Computed values

compound & symmetry & theory & mean bond length at the V site for 6-fold coordination [Å] & mean bond length at the Mo site for 6-fold coordination [Å] \\
\hline
Ti3VMoC5 & Cm & r2SCAN & 2.128 & 2.161 \\
UVMoO$_{6}$ & #8 & PBEsol & 1.968 & 1.996 \\